First-principles data

| crystal | space group | method | enthalpy of formation [eV per atom] |
|---|---|---|---|
| LiSr2NSe | P4/mmm, tetragonal | MS2 | -1.18 |